First-principles data

compound, space group, system, functional, remark, acceptor ionization energy (0/1−) [eV], linear pressure coefficient of ε(0/-1) − E_VBM [meV/GPa], pressure coefficient of E_C − ε(0/-1) [meV/GPa]
ordered Hf0.5Zr0.5O2, "Pc, #7", "tantalum–scandium defect pair (Ta_{Hf}–Sc_{Hf}), ordered alloy, lowest-energy configuration for each charge state", DD-r²SCAN, not checked against measurements, 5.19, 17, -4